Simulation summary

Compound	Space group	System	Method	Remark	Result
InGaZnO4 with an amorphous structure	-	O atom (bonded to 1 In, 2 Ga and 1 Zn; 3.48 Å from the defect) at interstitial H (charge +1; as a hydroxyl; nearest metals Zn at 2.5 Å, In at 2.6 Å, Ga at 3.0 Å, In at 3.0 Å and In at 3.2 Å)	HSE06 on r2SCAN geometries	such values missed their lab check; a learned potential made the glass; includes a lasting rearrangement of the glass	¹⁷O quadrupolar coupling constant C_Q 3.03 MHz
TiCr2	Fd-3m	-	r2SCAN with spin–orbit coupling	not checked against measurements	specific Sharvin conductance, (001) plane 0.558 ×10¹⁵ S/m²; specific Sharvin conductance, (110) plane 0.570 ×10¹⁵ S/m²; specific Sharvin conductance, (111) plane 0.568 ×10¹⁵ S/m²; orientation-averaged ballistic conductance per unit area 0.569 ×10¹⁵ S/m²
amorphous In-Ga-Zn-O (In:Ga:Zn = 2:1:2)	-	In atom (neighbours O at 2.09, 2.12, 2.19, 2.24, 2.35 and 2.49 Å; nearest metal Zn at 2.97 Å; 4.72 Å from the defect) at an O vacancy (charge +1; the missing O was bonded to 1 In and 2 Ga; nearest metals Ga at 1.6 Å, Ga at 2.0 Å, In at 2.5 Å, Zn at 3.4 Å and Zn at 3.5 Å)	DFT-r2SCAN	a learned potential made the glass; the structure isn't a minimum in HSE06; it may ionize in a larger cell; this form is never the stable one in HSE06	s-projected atomic spin population (PAW sphere) 0.002 electrons; p spin population ρ_p inside the atom's PAW sphere 0.001 electrons; spin-up minus spin-down d occupation in the atom's PAW sphere 0.000 electrons
amorphous In-Ga-Zn-O (In:Ga:Zn = 2:3:1)	-	Ga atom (bonded to 5 O at 1.88 to 2.11 Å), sample 1, generated by quenching, no defect introduced	HSE06 on r2SCAN geometries	such values missed their lab check; a learned potential made the glass	gallium-71 quadrupolar coupling C_Q -9.5 MHz